Simulation summary

At the r2SCAN+rVV10 level, the band of the Si-O stretch of OH bonded to Hf and Si (one mode per cell) at the reacting site after the step Hf-O-H* + GaMe3 → Hf-O-GaMe2* + CH4 (earlier: HfCl4 binds at O-H and loses Cl as HCl, then H2O replaces the grafted group's Cl with OH, releasing HCl (three times)) on OH-terminated α-cristobalite SiO2(101) with 4.9 single Si-OH groups per nm² (cell area 1.6 nm²) (remark: not checked against measurements; the product may have lower forms) shows an infrared band strength per cell for out-of-plane polarisation of 33 km/mol.
According to HSE, copper at an interstitial site next to a tin substitutional on hafnium in m-HfO2 (charge 0, spin 1/2, about C1 symmetry, nucleus: Cu with 3 O at 1.97 to 2.03 Å, 1 Sn at 2.45 Å and 2 Hf at 2.75 Å, part of the defect, 2.45 Å from the atom with the most spin) (remark: transition-metal guests' couplings missed their lab check; this charge is never the stable one; much of the isotropic part may be the PAW potential's error; the orbital term is left out, and may be large) has a ⁶³Cu principal hyperfine coupling constant (smallest in magnitude) of 189 MHz, a ⁶³Cu principal hyperfine coupling constant (intermediate in magnitude) of 228 MHz, a largest-magnitude principal value of the ⁶³Cu hyperfine tensor of 307 MHz and a core spin-polarization contribution to A_iso(⁶³Cu) of -9.75 MHz.
According to HSE06-D3(BJ)//r2SCAN+rVV10, the reaction O-H* + Sn(NMe2)4 → O-Sn(NMe2)3* + HNMe2 (first ligand exchange) on anatase TiO2(001) ALD starting surface with 4.7 terminal hydroxyls (OH) per nm² (1.28 nm² surface cell) (remark: r2SCAN+rVV10 missed its lab check on barriers; a barrierless path may exist; a higher saddle may lie on the way; other bonds change too; the saddle covers only a later part of the step) has an overall reaction barrier, maximum energy rise from any state to a subsequent state, including product desorption of 0.30 eV.
According to r2SCAN ΔSCF on r2SCAN+rVV10 geometries, an F atom (bonded to 3 In of the surface) of reacted MoF6 (split into F5MoO (with O from the slab, on In) and F (on In)) on hydroxylated bixbyite In2O3(111), with 3.4 bridging OH per nm² (coverage 0.56 per nm²) (remark: not checked against measurements; other products may be lower) has a F 1s binding energy shift relative to F bonded to Mo in gas-phase MoF6 of -3.93 eV, an initial-state term of ΔEB(F 1s) relative to F attached to Mo in MoF6 gas of -2.64 eV and a final-state term of ΔBE(F 1s) vs. gas-phase MoF6 (reference F bonded to Mo) of -1.29 eV.
At the PBEsol with a finer k-mesh on r2SCAN+rVV10 geometries level, a ferroelectric Pca2_1 Hf0.5Zr0.5O2(001) film sandwiched between Mo(110) electrodes under short-circuit conditions (8 cation planes thick, ordered alloy, bcc Mo strained to fit the film, abrupt single-domain model, polarization counted from cubic fluorite, with 1/6 O added for each outermost cation at its top interface, at the bottom electrode) (remark: the same calculation in r2SCAN+rVV10 missed its lab check; includes any change in the interface's bonding) shows a ΔΦB for electrons (P away from electrode − P toward electrode) of -0.02 eV.
According to r2SCAN with semicore states, an O atom (bonded to 4 In at 2.08 to 2.40 Å) in a-In-Ga-O (cation ratio In:Ga = 3:1) (sample 7, generated by quenching, no defect introduced) (remark: such values missed their lab check; a learned potential made the glass) has an oxygen-17 quadrupolar coupling C_Q of 2.49 MHz.
At the HISS level, the O interstitial at SiO2/polar Al0.25Ga0.75N interfaces (0.3 Å into the amorphous SiO2 from interface 2, the N face, (000-1), of Al0.25Ga0.75N against SiO2, bonded to 1 Ga + 1 O + 1 Si at charge +2, bonded to 1 Ga + 1 Si at charge -2) (remark: one site in one model; the defect moves or rebonds away from this site; not converged with the cell's size; an unsure charge correction; its depth differs with its charge; the same calculation in HSE06 missed its lab check) shows a U_eff (q = -1) of -1.97 eV.
According to r²SCAN, an O atom (bonded to 1 Ga and 2 Zn; to 1 Ga and 3 Zn without the defect; 3.36 Å from the defect) at an O vacancy holding one H (charge -1; as H on metal; the missing O was bonded to 1 In and 3 Zn; nearest metals Zn at 1.7 Å, Zn at 1.9 Å, Zn at 2.0 Å, In at 2.4 Å and Zn at 3.6 Å) in amorphous mixed oxide of indium, gallium and zinc in the atomic proportions 1:1:4 (remark: such values missed their lab check; a learned potential made the glass; it may ionize in a larger cell; metals trap two of the electrons, and in HSE06 such forms are almost never as stable as charge +1; includes a lasting rearrangement of the glass) has an oxygen-17 quadrupolar coupling C_Q of 4.59 MHz and an electric field gradient asymmetry parameter of 0.40.
At the transition-state theory on ωB97M-V//r2SCAN+rVV10 level, the reaction Cr(CO)6 → Cr(CO)5* + CO (neutral ligand's displacement) on hydroxylated α-Al2O3(0001) surface (15.3 bridging OH nm⁻²) (1.37 nm² surface cell) (remark: not checked against measurements; the saddle may be that of another motion) shows a log10[k(300 °C)/s⁻¹], starting from the adsorbed state of 1.4 and a log10[k(400 °C)/s⁻¹], starting from the adsorbed state of 3.2.
At the r2SCAN on HSE06 geometries level, an yttrium substitutional on zirconium next to a carbon substitutional on oxygen in Hf1 O4 Zr1 in No. 7 (polar orthorhombic phase, Hf and Zr in alternate (001) planes, charge 0, spin 1/2, on the O site with 2 Hf and 1 Zr at a mean 2.11 Å, about C1 symmetry, nucleus: Hf with 6 O at 2.09 to 2.38 Å and 1 C at 2.21 Å, 2.21 Å from the atom with the most spin) (remark: this charge is never the stable one) shows a net spin within the atom's Voronoi cell of 0.063 electrons.
According to r2SCAN + T-matrix and Boltzmann transport, a tungsten substitutional on aluminum in 2H-AlN (defect charge +2, spin moment 1 μB, n_def = 1×10²⁰ cm⁻³, scattering by free carriers excluded, direction-averaged) (remark: this method missed its lab check on dopants that give free carriers; the defect's scattering is probably a little low; leaves out scattering by the defect's spin or reorientation; the force constants are rough) has a lattice contribution to the thermal conductivity at 200 K of 111 W/mK, a lattice contribution to the thermal conductivity at 400 K of 77.8 W/mK and a lattice contribution to the thermal conductivity at 600 K of 60.3 W/mK.
At the r2SCAN+rVV10 level, a surface Ti atom (bonded to 5 N, and to O of the adsorbate; level with the adsorbate-free surface's top heavy atom; one of 3 alike) beside the adsorbed product of the step Ti(OiPr)4 → Ti(OiPr)3* + OiPr* on bare TiN(100) (coverage 0.86 per nm²) (remark: not fully relaxed in its magnetic state; the product may have lower forms) shows a shortest Ti–N bond of 2.07 Å, a longest Ti-N bond distance of 2.17 Å and a bond length between surface Ti and adsorbate O of 2.17 Å.
According to HSE06 on r2SCAN geometries, a Zn atom (bonded to 4 O; to 5 O without the defect; 1.83 Å from the defect) at an O vacancy (charge 0; the missing O was bonded to 1 Ga and 3 Zn; nearest metals Zn at 1.4 Å, Zn at 1.8 Å, Zn at 2.1 Å, Ga at 2.2 Å and Ga at 3.5 Å) in amorphous Ga-Zn oxide (Ga:Zn = 1:1) (remark: such values missed their lab check; a learned potential made the glass; the sign means little, as η is near 1) has a QCC C_Q for Zn-67 of -10.4 MHz.
According to ωB97M-V/SMD//B3LYP-D4, the second saddle point along the path for aqueous-phase Si–N cleavage by OH⁻ in a Si(OH)3–NHSiH3 cluster representing silicon nitride (1 further explicit water, etchant at 1 mol/L, associative path; at this point: H transfer) has a Si–N(leaving group) Wiberg bond index of 0.46, a charge of the central Si in Knizia's intrinsic atomic orbital scheme of 1.84 e and a q_IAO(leaving N) of -1.04 e.
According to DD-r2SCAN, a nitrogen self-interstitial next to a germanium substitutional on gallium in α-GaN (total magnetization (μB): 1 for q = +1, 0 for q = 0) (remark: such values missed their lab check) has an energy released on relaxing charge state +1 from the equilibrium geometry of charge state 0 to its own of 0.86 eV, a Huang–Rhys factor in charge state +1, starting from the geometry of charge state 0 of 21, an effective vibrational quantum ħΩ at charge +1 along the generalized coordinate Q between charge states +1 and 0 of 37 meV, an energy released on relaxing charge state 0 from the equilibrium geometry of charge state +1 to its own of 0.74 eV, a Huang–Rhys factor in charge state 0, starting from the geometry of charge state +1 of 19 and an effective vibrational quantum ħΩ at charge 0 along the generalized coordinate Q between charge states +1 and 0 of 35 meV.
At the r²SCAN level, Ga_i in amorphous LaAlO3 (lowest-energy site per supercell, averaged over supercells) (remark: not checked against measurements; a learned potential made the glass; charge or spin leaves the guest in some cells) shows a charge-state transition level (+1/0) referenced to the VBM of 3.62 eV.
At the optB88-vdW//rev-vdW-DF2 level, I-precovered Mo(321) (6.3 I per nm²) with adsorbed CH3 (surface cell area 1.11 nm²) (remark: the same calculation in rev-vdW-DF2 missed its lab check on clean surfaces) shows a chemisorption or physisorption energy (negative if bound) of -2.09 eV and a ΔΔE_ads vs. clean surface (positive = weaker binding) of 0.67 eV.
At the DFT-LDA level, a (110) superlattice of perovskite SrTiO3 and CaTiO3 (3 and 1 cation planes in turn, stress-free, space group Pnc2, pseudocubic axes a ≤ b, single domain at 0 K and fixed strain) (remark: the same calculation in r2SCAN+rVV10 missed its lab check; the cell is polar, so this may be a frozen ferroelectric's response; omits the quantum motion that keeps real SrTiO3 non-polar) shows a mean static dielectric constant ε0 of 201, an out-of-plane εs of 272, a static dielectric constant along a of 249, a total (electronic + ionic) dielectric constant along b of 249 and an εc(0) of 105.
At the r2SCAN on HSE06 geometries level, a substitutional zinc atom next to a substitutional platinum atom in diamond cubic Si (charge -1, spin 1/2, about Cs symmetry, nucleus: Si with 4 Si at 2.35 to 2.36 Å, 5.9 Å from the atom with the most spin, mean of 2 alike) (remark: sensitive to the k-mesh; the isotropic part lacks core polarization) shows an isotropic ²⁹Si hyperfine parameter A_iso of -28.4 MHz and a ²⁹Si dipolar hyperfine coupling T (A∥ = a_iso + 2T) of -3.59 MHz.
According to optB88-vdW on rev-vdW-DF2 geometries, an ordered monolayer of the phosphonic acid C10H6F17O3P (R-PO(OH)2 → RPO3* + H2, R = 1H,1H,2H,2H-perfluorodecyl) on clean Pt(111) single-crystal surface (3 molecules/nm², 1 per cell) (remark: this kind of calculation missed its lab check; such changes were mostly too negative; noisy by about 0.05 eV) has a ΔWF upon coating of 0.63 eV.
According to r²SCAN, a neutral nitrogen vacancy in tetragonal N3 Nb4 in No. 139 (energetically preferred site on the N sublattice, atom removed to a reservoir of elemental nitrogen) (remark: not checked against measurements) has a defect formation enthalpy ΔHf of 2.46 eV.
According to PBEsol on rescaled r2SCAN geometries, S migration by the interstitial mechanism in Ti5Si3 in P63/mcm (remark: not checked against measurements; a lower path may have been missed) has a classical energy barrier to three-dimensional migration (no ZPE) of 6.11 eV and a 3D diffusion barrier with r2SCAN zero-point correction of 6.09 eV.
According to binary-encounter-Bethe (BEB) theory on G0W0 levels//ωB97X-D3(BJ), gaseous YH (name: yttrium monohydride) (remark: not checked against measurements) has a kiz (Maxwellian, Te = 2 eV) of 3e-15 m³/s, a kiz (Maxwellian, Te = 3 eV) of 1.1e-14 m³/s, a kiz (Maxwellian, Te = 5 eV) of 3.7e-14 m³/s and a kiz (Maxwellian, Te = 10 eV) of 1e-13 m³/s.
At the r2SCAN+rVV10 level, the reaction O(g) → O(surface) on O adsorbed at 18.8 per nm² on Ge(100)-(2×1) with one H terminating each dimer atom (1.28 nm² surface cell) (remark: this method missed its lab check on metals; a rebuilt layer, which a real surface needn't reach) shows an avg. reaction energy, zero to current coverage of -5.53 eV.